Ti-Pt-Zn compound Ti3Pt2Zn in Pmma, Ti-site vanadium (next to 4 Pt, 4 Ti and 4 Zn), sublattice concentration 1/12 by DFT (PBEsol) (remark: doubtful) => cell spin magnetic moment 0.403 Bohr magnetons